PET-MAD-S 1.6 (machine-learned potential) gives SrPb in Cmcm, No. 63 a formation energy of -0.73 eV/atom.
LDA predicts that a sheet of BiAlS3 in P3m1 (1 layer) has a formation energy of -0.67 eV/atom.
LDA predicts that a sheet of α-TiCl3 (1L) (remark: doubtful: it includes the strain energy of another functional's geometry) has a formation energy of -1.81 eV/atom.
PET-OMAD-S (machine-learned potential) predicts that cubic CsPbBr3 in Pm-3m has a formation energy of -1.39 eV/atom.
PBEsol+D3(BJ) gives SrCaPCl in P4/mmm (remark: doubtful: it includes the strain energy of another functional's geometry) a formation energy of -1.68 eV/atom.
LDA predicts that Fe3CoNi2Sn6 in Cmmm, No. 65 (remark: doubtful: it includes the strain energy of another functional's geometry) has a formation energy of -0.14 eV/atom.
r²SCAN+rVV10 predicts that Cu2Ag4GaSn in Amm2 has a formation energy of 0.07 eV/atom.
PBE gives NaInF4 in R-3m a formation energy of -2.58 eV/atom.
PBE+D3(BJ) predicts that a sheet of BiSbTe3 in P2/m, No. 10 (1L) has a formation energy of -0.09 eV/atom.
PBEsol predicts that HfV2TiO8 in Pm has a formation energy of -2.83 eV/atom.
PBE+D3(BJ) predicts that Sb2Se2S in Pnma, No. 62 has a formation energy of -0.30 eV/atom.
MACE-MPA-0+D3(BJ) (machine-learned potential) predicts that BaSrZrTiO6 in I-4 has a formation energy of -3.40 eV/atom.